Simulation summary

Formula, Case, Functional, Remark, 298 K enthalpy referenced to the isolated reactants [kJ mol⁻¹]
reactant complex of the gas-phase abstraction Al(CH3CH(CH3)O)(CH3)2 + CH3 → Al(CH3C(CH3)O)(CH3)2 + CH4, doublet, ωB97M-V//ωB97X-D3(BJ), not checked against measurements, -22.8
reactant complex of the gas-phase reaction RuCp2 + Si(OH)4 → Ru(OSi(OH)3)Cp + CpH, "singlet; second reactant: a molecular model of a silanol, in a model with no Si-H; surface modeled: silica", PBE0-D3(BJ)//ωB97X-D3(BJ), not checked against measurements, -34.6
the reactant complex of the gas-phase protolysis Cu(Me-amd) + N2H4 → Cu(NH2NH) + HMe-amd, "singlet; HMe-amd: N,N'-dimethylacetamidine, Me-amd: N,N'-dimethylacetamidinate", PBE0-D3(BJ)//ωB97X-D3(BJ), not checked against measurements, -134.1
intermediate in the gas-phase formation of Co(CH₃)Cl and Al(CH₃)₂Cl from CoCl₂ and Al(CH₃)₃ via ligand exchange, "quartet, with both the old and the new bonds", ωB97M-V//ωB97X-D3(BJ), not checked against measurements, -123.4
Ru(CO)₃···CH₃CH₂I precursor complex on the gas-phase oxidative-addition pathway to Ru(C₂H₅)I(CO)₃, singlet, r2SCAN-D4//ωB97X-D3(BJ), not checked against measurements, -122.2
entrance-channel complex of the gas-phase MoO₂I₂ + Al(CH₃)₃ → MoO₂(CH₃)I + Al(CH₃)₂I exchange reaction, singlet, PBE0-D3(BJ)//ωB97X-D3(BJ), not checked against measurements, -49.5
an intermediate of the gas-phase silylation Ir(CH2CHCH2)(CO)3 + SiH4 → Ir(SiH3)(CO)3 + CH3CHCH2, "singlet, whose only reacting bonds are the old Ir-C and the new Ir-Si", ωB97M-V//ωB97X-D3(BJ), not checked against measurements, -46.3
"reactant-side complex (gas-phase insertion, SiH₃N(CH₃)₂ + SiF₂ → CH₃N(CH₃)SiH₂SiHF₂)", singlet, ωB97M-V//ωB97X-D3(BJ), not checked against measurements, -68.7
reactant complex of the gas-phase oxygen transfer RhCp + N2O → RhOCp + N2, triplet, PW6B95-D3(BJ)//ωB97X-D3(BJ), not checked against measurements, -71.8
reactant adduct of the vapor-phase abstraction step AlF₃ + SiCl₃ → AlF₂ + SiCl₃F, doublet, ωB97M-V//ωB97X-D3(BJ), not checked against measurements, -53.4
reactant complex of the gas-phase protolysis Si(CH3)3(N(CH3)2) + HCl → SiCl(CH3)3 + HN(CH3)2, singlet, r2SCAN-D4//ωB97X-D3(BJ), not checked against measurements, -60.6
reactant adduct of the vapor-phase abstraction step Al(CH₃)₂Cl + CH₃ → Al(CH₂)(CH₃)Cl + CH₄, doublet, PBE0-D3(BJ)//ωB97X-D3(BJ), not checked against measurements, -33.0
intermediate in the gas-phase formation of Al(CH₃)₂I and Al(CH₃)I₂ from Al(CH₃)₃ and AlI₃ via ligand exchange, "singlet, with both the old and the new bonds", PBE0-D3(BJ)//ωB97X-D3(BJ), not checked against measurements, -114.6
MoO₂Br···CH₃Br product complex formed by gas-phase abstraction from MoO₂Br₂ by CH₃, doublet, PW6B95-D3(BJ)//ωB97X-D3(BJ), not checked against measurements, -17.3
the product complex of the gas-phase ligand exchange TaF5 + Al(CH3)2Cl → TaClF4 + Al(CH3)2F, singlet, ωB97M-V//ωB97X-D3(BJ), not checked against measurements, -141.4
reactant complex of the gas-phase oxygen transfer Ni(CO)3 + N2O → NiO(CO)3 + N2, singlet, r2SCAN-D4//ωB97X-D3(BJ), not checked against measurements, -37.0
reactant complex (RC) for MoCl₅ + SiH(NH₂)₃ → MoHCl₄ + SiCl(NH₂)₃ in the gas phase, doublet; second reactant: a molecular model of a hydride on nitride; surface modeled: silicon nitride, r2SCAN-D4//ωB97X-D3(BJ), not checked against measurements, -100.3
"reactant-side complex (gas-phase insertion, RhCl₃ + SiCl₂ → Rh(SiCl₃)Cl₂)", singlet, PW6B95-D3(BJ)//ωB97X-D3(BJ), not checked against measurements; a ground state's spin is unsure, -137.1
intermediate in the gas-phase reaction Rh(CH₂CHCH₂)(CO)₂ + Si₂H₆ → Rh(SiH₃)(CO)₂ + SiH₃CH₂CHCH₂, "singlet, whose only reacting bonds are the old Rh-C and the new Rh-Si", PBE0-D3(BJ)//ωB97X-D3(BJ), not checked against measurements, -60.3
an intermediate of the gas-phase addition MoO2Cl2 + HCHO → Mo(HCOO)(OH)Cl2, "singlet, whose only reacting bonds are the old H-C and the new C-O", ωB97M-V//ωB97X-D3(BJ), not checked against measurements, 10.7
the reactant complex of the gas-phase abstraction Ti(N(CH3)2)4 + H → Ti(CH3NCH2)(N(CH3)2)3 + H2, doublet, PBE0-D3(BJ)//ωB97X-D3(BJ), not checked against measurements, -25.9
product-side complex on the gas-phase abstraction pathway from ReCl₅ + H to ReCl₄ + HCl, quartet, r2SCAN-D4//ωB97X-D3(BJ), not checked against measurements; strong spin-orbit coupling is left out, -181.6
"reactant-side complex (gas-phase insertion, MoOCl₄ + SiCl₂ → MoO(SiCl₃)Cl₃)", singlet, PW6B95-D3(BJ)//ωB97X-D3(BJ), not checked against measurements, -43.0
post-reaction complex for the gas-phase ligand metathesis SiH₂I₂ + Al(CH₃)₃ → SiH₂ICH₃ + Al(CH₃)₂I, singlet, ωB97M-V//ωB97X-D3(BJ), not checked against measurements, -130.2
SiCl₃(CH₂CH₂CH₃)···Si(OH)₂(OSiH₃)₂ pre-reactive complex leading to Si(OH)(OSiH₃)₂(OSiCl₂(CH₂CH₂CH₃)) + HCl in the gas phase, singlet; second reactant: a molecular model of a geminal silanol; surface modeled: silica, r2SCAN-D4//ωB97X-D3(BJ), not checked against measurements, -21.7
product complex of the gas-phase protolysis Nb((CH3)3CN)(N(CH3)2)3 + HCOOH → Nb((CH3)3CN)(N(CH3)2)2(HCOO) + HN(CH3)2, singlet, r2SCAN-D4//ωB97X-D3(BJ), not checked against measurements, -155.8
intermediate of the gas-phase reaction SiCl(CH3)3 + Si(CH3)(OSiH3)3 → Si(CH3)4 + SiCl(OSiH3)3, "singlet, whose only reacting bonds are the old Si-C and the new Si-C; second reactant: a molecular model of a methyl; surface modeled: a low-k organosilicate", PBE0-D3(BJ)//ωB97X-D3(BJ), not checked against measurements, 177.8
reactant adduct of the vapor-phase abstraction step Al(CH₃)₂Cl + SiH₃ → Al(CH₃)₂ + SiH₃Cl, doublet, PW6B95-D3(BJ)//ωB97X-D3(BJ), not checked against measurements, -36.3
post-reaction complex for the gas-phase ligand metathesis InF₃ + AlCl₃ → InClF₂ + AlCl₂F, singlet, r2SCAN-D4//ωB97X-D3(BJ), not checked against measurements, -297.6
Ni(PF₃)₃···NH₃ precursor complex on the gas-phase oxidative-addition pathway to NiH(NH₂)(PF₃)₃, singlet, PBE0-D3(BJ)//ωB97X-D3(BJ), not checked against measurements, -97.4
intermediate of the gas-phase oxidative addition Ru(chd)(CO)2 + H2 → RuH2(chd)(CO)2, "singlet, with both the old and the new bonds; chd: 1,3-cyclohexadiene", ωB97M-V//ωB97X-D3(BJ), not checked against measurements, -75.7
W(CO)₅···NH₃ precursor complex on the gas-phase oxidative-addition pathway to WH(NH₂)(CO)₅, singlet, PBE0-D3(BJ)//ωB97X-D3(BJ), not checked against measurements, -136.9